Simulation summary

At the HSE level, Cd substituting for Sb (site 3 of 3) in a sheet of ScSb3Se4Te2 (1 in 6) shows a calculated energy gap between occupied and unoccupied states of 0.000 eV.

According to HSE, a neutral tellurium-on-sulfur antisite (site 1 of 4) in a sheet of S4Sb6Te5 (30-site supercell) (remark: doubtful) has a VBM depth below vacuum of 5.2 eV.

At the GGA-PBEsol level, a neutral Ni-on-Si antisite in Y2NiSi3 (space group P6/mmm) (24-atom cell, from the pure elements) shows an E_form of 1.1 eV.

At the WC level, the (11-20) surface of AlSiCN (space group P3m1) (6.2 Å film) shows a VBM depth below vacuum of 5.2 eV.

At the BEEF-vdW level, a neutral Nb vacancy in Sr2CaNbO6 (space group P21/c) (40-atom cell) shows a mean density of states in a window of roughly ±0.4 eV centred on EF of 0.251 states/eV per atom.

At the r²SCAN level, nitrogen substituting for oxygen (next to 2 Fe and 2 Ti) in FeTi2O5 (ferrous dititanate) (space group P-1) (1 of 20 replaced) shows a unit-cell parameter a of 5.090 Å, a cell length b of 5.646 Å, a c-axis lattice parameter of 7.053 Å, an avg. dopant–NN distance (4 neighbors) of 1.962 Å and a per-atom volume change ΔV/V0 of -0.351 %.

According to optPBE-vdW, BaPtZn (11-20) (space group P6_3/mmc) (t_film = 4.4 Å) (remark: doubtful) has a mean density of states in a window of roughly ±0.2 eV centred on EF of 0.601 states/eV per atom.

At the HISS+SOC level, D1a MoNi4 (101) (t_film = 8.9 Å) (remark: doubtful: it includes the strain energy of another functional's geometry) shows an E_surf of 3.0 J/m^2.